DFT results

## H-terminated Si(100)-(2×1) (one H per dimer atom) after addition of 0.8 HF per nm², recoil ejection of SiHF from the surface, 6.135 eV of recoil energy imparted along the outward normal to the entire SiHF moiety, attached via 2 Si–Si bonds with its Si lying 1.34 Å beneath the topmost atom, 1.18 nm² simulation cell, 0 K, single run
r2SCAN molecular dynamics results
gain in potential energy (at 11.8 fs): 0.96 eV
gain in potential energy (at 22.3 fs): 2.22 eV
gain in potential energy (at 37.3 fs): 3.63 eV
gain in potential energy (at 61.3 fs): 4.93 eV
gain in potential energy (at 106.3 fs): 5.44 eV
gain in potential energy (at 157.3 fs): 4.48 eV